Relaxed structures from a DFT study of Ta substituting for Si at the coincidence interface of Si-terminated CoSi2(111) with two sheets of graphene

They can include metastable forms and reference structures, such as a clean host or a free molecule. Learned potentials proposed many of the starting structures, and made any amorphous part.

A periodic cell (Co32Si63Ta), relaxed in r2SCAN+rVV10:
96
Lattice="10.6141 0 0 0 10.6141 0 0 0 10.6141" pbc="T T T"
Si 1.324 1.325 1.325
Si 3.925 1.326 1.327
Ta 6.63 1.33 1.327
Si 9.335 1.326 1.324
Si 1.322 3.989 1.326
Si 3.966 3.988 1.322
Si 6.63 4.035 1.328
Si 9.294 3.99 1.325
Si 1.324 6.63 1.323
Si 3.969 6.635 1.328
Si 6.63 6.631 1.322
Si 9.291 6.636 1.327
Si 6.63 9.239 1.327
Si 1.322 9.281 1.326
Si 3.968 9.275 1.325
Si 9.296 9.275 1.321
Co 0.007 2.66 2.657
Co 5.268 2.688 2.686
Co 2.641 5.314 2.654
Co 7.963 5.322 2.658
Co 5.297 7.947 2.658
Co 0.005 7.952 2.654
Co 2.636 10.607 2.659
Co 7.991 10.581 2.685
Si 1.321 1.329 3.987
Si 3.967 1.321 3.987
Si 6.628 1.326 4.032
Si 9.294 1.327 3.987
Si 1.324 3.981 3.981
Si 3.944 4.014 4.012
Si 6.632 3.989 3.987
Si 9.28 3.979 3.977
Si 1.322 6.635 3.986
Si 3.972 6.63 3.981
Si 6.63 6.636 3.988
Si 9.289 6.633 3.982
Si 1.323 9.28 3.982
Si 3.978 9.291 3.978
Si 6.629 9.275 3.988
Si 9.313 9.259 4.011
Co 2.641 2.653 5.313
Co 7.962 2.66 5.317
Co 5.302 5.315 5.313
Co 10.611 5.307 5.307
Co 2.65 7.959 5.307
Co 7.958 7.952 5.314
Co 0.004 10.612 5.313
Co 5.296 10.607 5.32
Si 1.324 1.321 6.63
Si 3.968 1.329 6.635
Si 6.633 1.323 6.631
Si 9.289 1.329 6.633
Si 1.323 3.987 6.633
Si 3.974 3.981 6.628
Si 6.629 3.99 6.634
Si 9.288 3.981 6.632
Si 1.324 6.632 6.631
Si 3.97 6.634 6.635
Si 6.631 6.631 6.631
Si 9.289 6.636 6.633
Si 1.322 9.284 6.634
Si 3.974 9.28 6.633
Si 6.629 9.281 6.635
Si 9.289 9.28 6.628
Co 0.005 2.654 7.95
Co 5.298 2.659 7.946
Co 7.965 10.606 7.946
Co 2.649 5.306 7.958
Co 7.959 5.314 7.951
Co 5.302 7.951 7.952
Co 10.612 7.96 7.96
Co 2.643 10.612 7.952
Si 6.631 1.326 9.236
Si 1.323 1.329 9.28
Si 3.968 1.326 9.274
Si 9.294 1.321 9.274
Si 1.322 3.981 9.28
Si 3.979 3.978 9.29
Si 6.63 3.988 9.273
Si 9.314 4.013 9.256
Si 1.324 6.635 9.282
Si 3.974 6.633 9.28
Si 6.63 6.635 9.281
Si 9.288 6.629 9.28
Si 1.327 9.28 9.28
Si 3.947 9.259 9.258
Si 6.633 9.275 9.274
Si 9.281 9.292 9.291
Co 2.637 2.659 10.606
Co 7.992 2.687 10.578
Co 0.004 5.315 10.611
Co 5.296 5.318 10.606
Co 7.964 7.947 10.606
Co 2.643 7.952 10.612
Co 0.012 10.607 10.605
Co 5.272 10.581 10.58

A periodic cell (C84Co36Si71Ta), relaxed in r2SCAN+rVV10 with the first 69 atoms held:
192
Lattice="5.6295 9.7506 0 -11.259 0 0 0 0 20.6422" pbc="T T T"
C -9.938 0.454 15.361
C -2.432 0.453 15.366
C -4.844 0.918 15.366
C -1.091 0.918 15.361
C -7.257 1.382 15.364
C -3.504 1.382 15.369
C -9.669 1.847 15.358
C -5.916 1.847 15.364
C -8.33 2.31 15.364
C -0.823 2.311 15.358
C -3.235 2.775 15.366
C 0.517 2.775 15.361
C -5.648 3.239 15.358
C -1.894 3.239 15.364
C -8.061 3.704 15.366
C -4.308 3.704 15.361
C -6.72 4.168 15.361
C 0.786 4.169 15.366
C -1.627 4.632 15.364
C 2.126 4.632 15.369
C -4.04 5.097 15.358
C -0.287 5.098 15.364
C -6.452 5.561 15.358
C -2.7 5.56 15.364
C -5.112 6.025 15.361
C 2.394 6.025 15.366
C -0.019 6.489 15.358
C 3.735 6.489 15.364
C -2.432 6.954 15.366
C 1.321 6.954 15.361
C -4.844 7.419 15.366
C -1.091 7.419 15.361
C -3.504 7.883 15.369
C 4.002 7.883 15.364
C -5.916 8.348 15.364
C 1.59 8.347 15.358
C -0.823 8.812 15.358
C 2.929 8.811 15.364
C -3.236 9.276 15.366
C 0.517 9.275 15.361
C -1.895 9.74 15.364
C 5.611 9.74 15.358
Si -9.134 0.296 18.769
Si -5.378 0.299 18.769
Si -1.629 0.3 18.769
Si -3.504 3.547 18.769
Si 0.252 3.55 18.769
Si -7.258 3.551 18.769
Si -5.378 6.8 18.769
Si -1.629 6.801 18.769
Si 2.125 6.797 18.769
Co -9.133 2.464 19.424
Co -5.382 2.466 19.424
Co -1.626 2.467 19.424
Co -7.255 5.717 19.424
Co -3.503 5.714 19.424
Co 0.248 5.716 19.424
Co -5.382 8.966 19.424
Co -1.626 8.968 19.424
Co 2.126 8.964 19.424
Si -7.257 1.382 20.189
Si -3.504 1.382 20.186
Si 0.249 1.382 20.189
Si -5.38 4.632 20.189
Si -1.627 4.632 20.189
Si 2.126 4.632 20.186
Si -3.504 7.883 20.186
Si 0.249 7.883 20.189
Si 4.002 7.883 20.189
Si -9.136 2.467 1.066
Si -5.38 2.468 1.065
Si -1.627 2.466 1.072
Si -7.257 5.715 1.068
Si -3.505 5.714 1.066
Si 0.249 5.714 1.066
Si -5.383 8.965 1.067
Si -1.628 8.966 1.069
Si 2.128 8.965 1.066
Co -7.257 1.385 1.849
Co -3.505 1.382 1.838
Co 0.25 1.381 1.841
Co -5.383 4.634 1.844
Co -1.628 4.634 1.841
Co 2.128 4.634 1.841
Co -3.505 7.881 1.848
Co 0.251 7.882 1.849
Co 4.003 7.878 1.844
Si -9.129 0.296 2.584
Si -5.384 0.297 2.583
Si -1.628 0.297 2.597
Si -7.258 3.543 2.587
Si -3.505 3.549 2.598
Si 0.25 3.549 2.598
Si -5.375 6.802 2.588
Si -1.627 6.804 2.584
Si 2.12 6.802 2.587
Si -3.534 1.361 4.128
Si 0.262 1.361 4.131
Si -5.42 4.642 4.139
Si -1.636 4.649 4.131
Si 2.145 4.641 4.137
Si 3.993 7.838 4.139
Si -7.266 1.375 4.153
Si -3.514 7.873 4.152
Si 0.241 7.873 4.153
Co -1.636 0.244 4.902
Co -9.134 0.286 4.889
Co -5.396 0.286 4.888
Co -7.266 3.54 4.895
Co -3.553 3.563 4.902
Co 0.278 3.563 4.904
Co -5.389 6.792 4.896
Co -1.637 6.799 4.889
Co 2.116 6.791 4.895
Si -9.135 2.453 5.677
Si -5.397 2.453 5.676
Ta -1.638 2.455 5.748
Si -7.265 5.707 5.677
Si -3.512 5.716 5.677
Si 0.24 5.716 5.677
Si -5.38 8.954 5.678
Si -1.635 8.958 5.674
Si 2.109 8.953 5.676
Si -9.147 0.292 7.192
Si -5.384 0.294 7.191
Si -7.266 3.541 7.2
Si -5.392 6.788 7.2
Si -1.636 6.783 7.193
Si 2.119 6.789 7.2
Si -1.637 0.236 7.261
Si -3.558 3.567 7.262
Si 0.284 3.565 7.26
Co -9.126 2.451 7.967
Co -5.407 2.452 7.967
Co -7.266 5.705 7.959
Co -3.519 5.722 7.968
Co 0.245 5.721 7.968
Co -5.379 8.942 7.968
Co 2.104 8.943 7.967
Co -1.636 8.956 7.961
Co -1.637 2.455 8.107
Si -7.267 1.359 8.624
Si -3.537 1.358 8.644
Si 0.262 1.358 8.645
Si -5.397 4.626 8.627
Si 2.122 4.625 8.625
Si -3.502 7.88 8.617
Si 0.229 7.878 8.618
Si 3.991 7.865 8.633
Si -1.638 4.649 8.652
C -6.25 0.424 12.022
C -2.498 0.425 12.028
C -8.664 0.89 12.022
C -4.91 0.889 12.025
C -7.323 1.354 12.018
C 0.183 1.354 12.034
C -9.735 1.818 12.03
C -2.229 1.819 12.033
C -4.643 2.282 12.029
C -0.89 2.283 12.037
C -7.054 2.747 12.023
C -3.302 2.747 12.031
C -5.715 3.21 12.03
C 1.792 3.211 12.027
C -8.127 3.675 12.024
C -0.621 3.674 12.03
C -3.035 4.14 12.029
C 0.719 4.139 12.027
C -5.447 4.604 12.031
C -1.694 4.604 12.025
C -7.859 5.069 12.026
C -4.106 5.068 12.031
C -6.519 5.533 12.029
C 0.987 5.532 12.027
C -1.425 5.997 12.026
C 2.327 5.997 12.024
C -3.838 6.461 12.027
C -0.085 6.461 12.029
C -6.25 6.925 12.023
C -2.498 6.926 12.026
C -4.91 7.389 12.024
C 2.595 7.39 12.022
C 0.183 7.854 12.029
C 3.936 7.854 12.019
C -2.23 8.319 12.025
C 1.524 8.319 12.028
C -4.643 8.783 12.026
C -0.89 8.783 12.028
C -3.302 9.247 12.024
C 4.205 9.248 12.025
C 1.792 9.711 12.027
C 5.544 9.711 12.031

A periodic cell (C84Co36Si71Ta), relaxed in r2SCAN+rVV10 with the first 69 atoms held:
192
Lattice="5.6295 9.7506 0 -11.259 0 0 0 0 20.6422" pbc="T T T"
C -9.938 0.454 15.361
C -2.432 0.453 15.366
C -4.844 0.918 15.366
C -1.091 0.918 15.361
C -7.257 1.382 15.364
C -3.504 1.382 15.369
C -9.669 1.847 15.358
C -5.916 1.847 15.364
C -8.33 2.31 15.364
C -0.823 2.311 15.358
C -3.235 2.775 15.366
C 0.517 2.775 15.361
C -5.648 3.239 15.358
C -1.894 3.239 15.364
C -8.061 3.704 15.366
C -4.308 3.704 15.361
C -6.72 4.168 15.361
C 0.786 4.169 15.366
C -1.627 4.632 15.364
C 2.126 4.632 15.369
C -4.04 5.097 15.358
C -0.287 5.098 15.364
C -6.452 5.561 15.358
C -2.7 5.56 15.364
C -5.112 6.025 15.361
C 2.394 6.025 15.366
C -0.019 6.489 15.358
C 3.735 6.489 15.364
C -2.432 6.954 15.366
C 1.321 6.954 15.361
C -4.844 7.419 15.366
C -1.091 7.419 15.361
C -3.504 7.883 15.369
C 4.002 7.883 15.364
C -5.916 8.348 15.364
C 1.59 8.347 15.358
C -0.823 8.812 15.358
C 2.929 8.811 15.364
C -3.236 9.276 15.366
C 0.517 9.275 15.361
C -1.895 9.74 15.364
C 5.611 9.74 15.358
Si -9.134 0.296 18.769
Si -5.378 0.299 18.769
Si -1.629 0.3 18.769
Si -3.504 3.547 18.769
Si 0.252 3.55 18.769
Si -7.258 3.551 18.769
Si -5.378 6.8 18.769
Si -1.629 6.801 18.769
Si 2.125 6.797 18.769
Co -9.133 2.464 19.424
Co -5.382 2.466 19.424
Co -1.626 2.467 19.424
Co -7.255 5.717 19.424
Co -3.503 5.714 19.424
Co 0.248 5.716 19.424
Co -5.382 8.966 19.424
Co -1.626 8.968 19.424
Co 2.126 8.964 19.424
Si -7.257 1.382 20.189
Si -3.504 1.382 20.186
Si 0.249 1.382 20.189
Si -5.38 4.632 20.189
Si -1.627 4.632 20.189
Si 2.126 4.632 20.186
Si -3.504 7.883 20.186
Si 0.249 7.883 20.189
Si 4.002 7.883 20.189
Si -9.133 2.463 1.068
Si -5.382 2.464 1.069
Si -1.629 2.464 1.069
Si -7.256 5.713 1.069
Si -3.506 5.712 1.07
Si 0.248 5.714 1.07
Si -5.382 8.962 1.069
Si -1.628 8.963 1.07
Si 2.125 8.963 1.07
Co -7.258 1.381 1.849
Co -3.503 1.381 1.848
Co 0.249 1.38 1.847
Co -5.381 4.629 1.85
Co -1.628 4.629 1.85
Co 2.126 4.629 1.847
Co -3.506 7.881 1.848
Co 4.003 7.881 1.85
Co 0.249 7.881 1.851
Si -9.136 0.297 2.582
Si -5.381 0.299 2.583
Si -1.626 0.298 2.582
Si -7.257 3.547 2.593
Si -3.505 3.547 2.594
Si 0.249 3.545 2.582
Si -5.381 6.796 2.594
Si -1.63 6.796 2.583
Si 2.127 6.796 2.583
Si -7.266 1.373 4.152
Si -3.514 1.372 4.15
Si 0.239 1.369 4.152
Si -5.389 4.62 4.151
Si -1.64 4.618 4.152
Si 2.119 4.619 4.151
Si -3.515 7.868 4.151
Si 0.239 7.869 4.152
Si 3.995 7.867 4.152
Co -9.143 0.286 4.887
Co -5.39 0.286 4.887
Co -1.637 0.285 4.887
Co -7.263 3.539 4.9
Co -3.517 3.538 4.9
Co 0.239 3.536 4.887
Co -5.389 6.782 4.901
Co -1.639 6.784 4.888
Co 2.117 6.785 4.887
Si -9.137 2.456 5.659
Si -5.39 2.459 5.668
Si -1.642 2.455 5.659
Si -7.26 5.7 5.669
Si -3.519 5.699 5.671
Si 0.24 5.701 5.662
Si -5.389 8.946 5.659
Si -1.638 8.953 5.661
Si 2.117 8.954 5.661
Si -9.141 0.283 7.184
Si -5.391 0.278 7.187
Si -1.638 0.282 7.184
Si -7.244 3.548 7.211
Si -3.535 3.547 7.211
Si 0.24 3.536 7.184
Si -5.389 6.759 7.213
Si -1.632 6.786 7.188
Si 2.112 6.788 7.187
Co -9.147 2.447 7.936
Co -1.632 2.448 7.936
Co 0.241 5.7 7.949
Co -5.391 8.956 7.937
Co -1.638 8.95 7.948
Co 2.116 8.952 7.949
Co -5.392 2.471 7.977
Co -7.247 5.692 7.978
Co -3.53 5.688 7.98
Si -7.259 1.365 8.585
Si -3.522 1.367 8.576
Si 0.24 1.368 8.591
Si -1.638 4.625 8.587
Si 2.12 4.625 8.577
Si -3.509 7.861 8.578
Si 0.239 7.868 8.597
Si 3.986 7.863 8.587
Ta -5.39 4.615 9.03
C -5.383 4.574 11.742
C -5.653 3.171 11.818
C -4.033 5.042 11.814
C -6.464 5.51 11.813
C -7.261 1.322 11.947
C -4.577 2.248 11.893
C -6.995 2.714 11.89
C -3.237 2.716 11.916
C -8.066 3.645 11.915
C -2.966 4.109 11.887
C -1.628 4.575 11.945
C -7.801 5.04 11.889
C 2.388 5.968 11.949
C -3.771 6.436 11.89
C -6.189 6.901 11.886
C -4.847 7.363 11.914
C 3.998 7.827 11.944
C -6.187 0.394 11.962
C -2.434 0.396 11.987
C -8.602 0.859 11.985
C -4.847 0.858 11.952
C 0.246 1.324 12.009
C -9.672 1.788 11.997
C -2.166 1.789 11.975
C -0.826 2.253 11.996
C -9.405 3.181 11.975
C -0.557 3.645 11.984
C 0.782 4.11 11.986
C 1.049 5.503 11.981
C -1.361 5.969 11.961
C -0.022 6.431 11.991
C -2.433 6.898 11.95
C 2.657 7.361 11.96
C 0.246 7.825 11.993
C -2.166 8.291 11.982
C 1.587 8.289 11.99
C -4.58 8.754 11.975
C -0.826 8.754 11.991
C -3.239 9.218 11.987
C 4.268 9.219 11.984
C -5.652 9.682 11.997
C 1.856 9.681 11.982

A periodic cell (C84Co36Si71Ta), relaxed in r2SCAN+rVV10 with the first 69 atoms held:
192
Lattice="5.6295 9.7506 0 -11.259 0 0 0 0 20.6422" pbc="T T T"
C -9.938 0.454 15.361
C -2.432 0.453 15.366
C -4.844 0.918 15.366
C -1.091 0.918 15.361
C -7.257 1.382 15.364
C -3.504 1.382 15.369
C -9.669 1.847 15.358
C -5.916 1.847 15.364
C -8.33 2.31 15.364
C -0.823 2.311 15.358
C -3.235 2.775 15.366
C 0.517 2.775 15.361
C -5.648 3.239 15.358
C -1.894 3.239 15.364
C -8.061 3.704 15.366
C -4.308 3.704 15.361
C -6.72 4.168 15.361
C 0.786 4.169 15.366
C -1.627 4.632 15.364
C 2.126 4.632 15.369
C -4.04 5.097 15.358
C -0.287 5.098 15.364
C -6.452 5.561 15.358
C -2.7 5.56 15.364
C -5.112 6.025 15.361
C 2.394 6.025 15.366
C -0.019 6.489 15.358
C 3.735 6.489 15.364
C -2.432 6.954 15.366
C 1.321 6.954 15.361
C -4.844 7.419 15.366
C -1.091 7.419 15.361
C -3.504 7.883 15.369
C 4.002 7.883 15.364
C -5.916 8.348 15.364
C 1.59 8.347 15.358
C -0.823 8.812 15.358
C 2.929 8.811 15.364
C -3.236 9.276 15.366
C 0.517 9.275 15.361
C -1.895 9.74 15.364
C 5.611 9.74 15.358
Si -9.134 0.296 18.769
Si -5.378 0.299 18.769
Si -1.629 0.3 18.769
Si -3.504 3.547 18.769
Si 0.252 3.55 18.769
Si -7.258 3.551 18.769
Si -5.378 6.8 18.769
Si -1.629 6.801 18.769
Si 2.125 6.797 18.769
Co -9.133 2.464 19.424
Co -5.382 2.466 19.424
Co -1.626 2.467 19.424
Co -7.255 5.717 19.424
Co -3.503 5.714 19.424
Co 0.248 5.716 19.424
Co -5.382 8.966 19.424
Co -1.626 8.968 19.424
Co 2.126 8.964 19.424
Si -7.257 1.382 20.189
Si -3.504 1.382 20.186
Si 0.249 1.382 20.189
Si -5.38 4.632 20.189
Si -1.627 4.632 20.189
Si 2.126 4.632 20.186
Si -3.504 7.883 20.186
Si 0.249 7.883 20.189
Si 4.002 7.883 20.189
Si -9.135 2.464 1.069
Si -5.381 2.464 1.068
Si -1.628 2.465 1.069
Si -7.258 5.714 1.07
Si -3.504 5.712 1.069
Si 0.247 5.713 1.07
Si -5.382 8.964 1.069
Si -1.628 8.963 1.069
Si 2.124 8.963 1.07
Co -7.258 1.381 1.847
Co -3.506 1.381 1.847
Co 0.249 1.381 1.849
Co -5.381 4.629 1.849
Co -1.628 4.63 1.848
Co 2.125 4.63 1.847
Co -3.504 7.881 1.847
Co 0.247 7.881 1.849
Co 4.001 7.881 1.851
Si -9.132 0.297 2.582
Si -5.383 0.298 2.582
Si -1.628 0.299 2.582
Si -7.258 3.545 2.581
Si -3.504 3.547 2.592
Si 0.248 3.548 2.591
Si -5.379 6.797 2.581
Si -1.629 6.796 2.591
Si 2.123 6.796 2.582
Si -3.513 1.373 4.149
Si -1.637 4.621 4.149
Si 2.114 4.62 4.149
Si -3.513 7.869 4.149
Si -7.267 1.37 4.151
Si 0.238 1.372 4.151
Si -5.388 4.62 4.151
Si 0.237 7.869 4.151
Si 3.991 7.87 4.151
Co -9.143 0.286 4.887
Co -5.391 0.287 4.887
Co -1.638 0.287 4.885
Co -7.268 3.536 4.887
Co -3.51 3.539 4.896
Co 0.235 3.539 4.897
Co -5.39 6.786 4.885
Co -1.638 6.783 4.897
Co 2.114 6.786 4.886
Si -9.149 2.457 5.657
Si -5.384 2.457 5.657
Si -1.637 2.459 5.664
Si -7.267 5.702 5.66
Si -3.509 5.7 5.664
Si 0.233 5.701 5.665
Si -1.637 8.947 5.657
Si -5.389 8.955 5.66
Si 2.114 8.955 5.66
Si -9.144 0.285 7.183
Si -5.39 0.285 7.183
Si -1.637 0.277 7.185
Si -7.267 3.537 7.183
Si -3.493 3.547 7.205
Si 0.22 3.548 7.205
Si -5.398 6.79 7.185
Si -1.638 6.763 7.206
Si 2.123 6.791 7.186
Co -9.139 2.449 7.935
Co -5.395 2.449 7.936
Co -7.267 5.7 7.949
Co -5.389 8.952 7.949
Co -1.638 8.957 7.936
Co 2.114 8.954 7.948
Co -1.636 2.471 7.972
Co -3.498 5.692 7.972
Co 0.222 5.694 7.974
Si -7.268 1.369 8.597
Si -3.505 1.369 8.576
Si 0.231 1.367 8.576
Si -5.388 4.627 8.577
Si 2.111 4.627 8.577
Si -3.519 7.862 8.576
Si 0.244 7.864 8.578
Si 3.991 7.869 8.602
Ta -1.638 4.619 9.007
C -0.633 3.661 11.825
C -3.063 4.129 11.83
C -1.713 4.596 11.757
C -1.442 5.999 11.825
C -2.249 1.808 11.934
C -0.908 2.269 11.909
C -3.324 2.735 11.904
C 0.705 4.132 11.9
C -4.13 5.062 11.912
C 0.97 5.526 11.932
C -3.859 6.454 11.934
C -0.1 6.457 11.908
C -2.52 6.923 11.901
C -6.27 0.417 11.992
C -2.516 0.417 11.985
C -8.683 0.882 11.99
C -4.93 0.88 11.988
C -7.342 1.346 11.99
C 0.165 1.344 11.967
C -9.754 1.81 11.973
C -4.663 2.273 11.962
C -7.074 2.739 11.992
C -5.734 3.203 11.977
C 1.775 3.203 11.959
C -8.145 3.668 11.987
C -5.468 4.596 11.97
C -7.878 5.061 11.996
C -6.539 5.526 12
C 2.308 5.99 11.984
C -6.27 6.917 11.999
C -4.93 7.382 11.984
C 2.576 7.383 11.998
C 0.165 7.848 11.968
C 3.917 7.846 12.003
C -2.249 8.313 11.96
C 1.505 8.312 11.998
C -4.662 8.775 11.995
C -0.909 8.776 11.975
C -3.323 9.24 11.986
C 4.186 9.24 11.998
C 1.773 9.704 11.996
C 5.525 9.702 11.998

A periodic cell (C84Co36Si71Ta), relaxed in r2SCAN+rVV10 with the first 69 atoms held:
192
Lattice="5.6295 9.7506 0 -11.259 0 0 0 0 20.6422" pbc="T T T"
C -9.938 0.454 15.361
C -2.432 0.453 15.366
C -4.844 0.918 15.366
C -1.091 0.918 15.361
C -7.257 1.382 15.364
C -3.504 1.382 15.369
C -9.669 1.847 15.358
C -5.916 1.847 15.364
C -8.33 2.31 15.364
C -0.823 2.311 15.358
C -3.235 2.775 15.366
C 0.517 2.775 15.361
C -5.648 3.239 15.358
C -1.894 3.239 15.364
C -8.061 3.704 15.366
C -4.308 3.704 15.361
C -6.72 4.168 15.361
C 0.786 4.169 15.366
C -1.627 4.632 15.364
C 2.126 4.632 15.369
C -4.04 5.097 15.358
C -0.287 5.098 15.364
C -6.452 5.561 15.358
C -2.7 5.56 15.364
C -5.112 6.025 15.361
C 2.394 6.025 15.366
C -0.019 6.489 15.358
C 3.735 6.489 15.364
C -2.432 6.954 15.366
C 1.321 6.954 15.361
C -4.844 7.419 15.366
C -1.091 7.419 15.361
C -3.504 7.883 15.369
C 4.002 7.883 15.364
C -5.916 8.348 15.364
C 1.59 8.347 15.358
C -0.823 8.812 15.358
C 2.929 8.811 15.364
C -3.236 9.276 15.366
C 0.517 9.275 15.361
C -1.895 9.74 15.364
C 5.611 9.74 15.358
Si -9.134 0.296 18.769
Si -5.378 0.299 18.769
Si -1.629 0.3 18.769
Si -3.504 3.547 18.769
Si 0.252 3.55 18.769
Si -7.258 3.551 18.769
Si -5.378 6.8 18.769
Si -1.629 6.801 18.769
Si 2.125 6.797 18.769
Co -9.133 2.464 19.424
Co -5.382 2.466 19.424
Co -1.626 2.467 19.424
Co -7.255 5.717 19.424
Co -3.503 5.714 19.424
Co 0.248 5.716 19.424
Co -5.382 8.966 19.424
Co -1.626 8.968 19.424
Co 2.126 8.964 19.424
Si -7.257 1.382 20.189
Si -3.504 1.382 20.186
Si 0.249 1.382 20.189
Si -5.38 4.632 20.189
Si -1.627 4.632 20.189
Si 2.126 4.632 20.186
Si -3.504 7.883 20.186
Si 0.249 7.883 20.189
Si 4.002 7.883 20.189
Si -9.135 2.464 1.068
Si -5.38 2.465 1.071
Si -1.63 2.465 1.071
Si -7.256 5.715 1.067
Si -3.505 5.713 1.071
Si 0.246 5.714 1.068
Si -5.382 8.965 1.069
Si -1.629 8.965 1.069
Si 2.124 8.966 1.067
Co -7.257 1.382 1.843
Co -3.504 1.381 1.84
Co 0.248 1.382 1.843
Co -5.38 4.631 1.842
Co -1.629 4.631 1.843
Co 2.126 4.63 1.839
Co -3.505 7.881 1.841
Co 0.247 7.882 1.841
Co 4.002 7.882 1.842
Si -9.134 0.298 2.577
Si -5.381 0.298 2.58
Si -1.628 0.298 2.581
Si -7.258 3.548 2.58
Si -3.505 3.546 2.597
Si 0.248 3.549 2.58
Si -5.381 6.798 2.581
Si -1.629 6.798 2.581
Si 2.125 6.797 2.568
Si -7.266 1.374 4.144
Si -3.514 1.379 4.143
Si 0.238 1.372 4.144
Si -5.385 4.621 4.145
Si -1.642 4.621 4.144
Si 2.115 4.622 4.142
Si -3.514 7.874 4.143
Si 0.238 7.874 4.144
Si 3.992 7.873 4.143
Co -9.144 0.29 4.877
Co -5.391 0.289 4.881
Co -1.637 0.287 4.882
Co -7.269 3.54 4.881
Co -3.513 3.541 4.914
Co 0.24 3.54 4.882
Co -5.391 6.792 4.883
Co -1.638 6.791 4.883
Co 2.114 6.789 4.862
Si -5.408 2.447 5.668
Si -1.618 2.445 5.67
Si -9.143 2.459 5.655
Si -7.266 5.706 5.661
Si -3.514 5.729 5.672
Si 0.238 5.706 5.662
Si -5.392 8.957 5.656
Si -1.635 8.956 5.655
Si 2.115 8.957 5.661
Si -9.144 0.289 7.167
Si -5.39 0.285 7.18
Si -1.641 0.283 7.181
Si -7.27 3.544 7.18
Si 0.241 3.543 7.181
Si -5.397 6.79 7.182
Si -1.633 6.789 7.183
Si 2.115 6.789 7.155
Ta -3.511 3.541 7.362
Co -7.289 5.718 7.949
Co 2.114 8.93 7.949
Co -5.465 2.413 8
Co -1.562 2.41 8.004
Co -9.144 2.466 7.951
Co 0.259 5.718 7.95
Co -3.516 5.794 8.007
Co -5.403 8.951 7.954
Co -1.629 8.95 7.951
Si -7.352 1.323 8.642
Si 0.327 1.323 8.639
Si 2.115 4.619 8.593
Si 0.235 7.874 8.595
Si 3.992 7.873 8.603
Si -3.514 7.974 8.638
Si -3.516 1.267 8.659
Si -5.483 4.674 8.663
Si -1.546 4.675 8.674
C -6.202 0.409 12.01
C -2.449 0.409 12.011
C -8.616 0.874 12.012
C -4.862 0.873 12.009
C -7.275 1.338 12.006
C 0.231 1.338 12.018
C -9.687 1.803 12.017
C -2.181 1.803 12.01
C -4.595 2.266 12.008
C -0.841 2.267 12.014
C -7.006 2.732 12.008
C -3.254 2.731 12.006
C -5.667 3.195 12.009
C 1.84 3.195 12.012
C -8.079 3.66 12.009
C -0.572 3.659 12.005
C -2.987 4.124 12.004
C 0.767 4.123 12.008
C -5.399 4.588 12.01
C -1.645 4.588 11.999
C -7.811 5.053 12.01
C -4.057 5.053 12.01
C -6.472 5.517 12.013
C 1.035 5.517 12.008
C -1.377 5.982 12.007
C 2.375 5.981 12.007
C -3.789 6.445 12.012
C -0.037 6.445 12.012
C -6.202 6.909 12.009
C -2.449 6.91 12.012
C -4.862 7.374 12.013
C 2.643 7.374 12.006
C 0.231 7.838 12.014
C 3.984 7.838 12.004
C -2.181 8.303 12.016
C 1.572 8.303 12.013
C -4.595 8.767 12.017
C -0.842 8.767 12.016
C -3.254 9.231 12.015
C 4.253 9.232 12.01
C 1.84 9.695 12.013
C 5.592 9.695 12.019
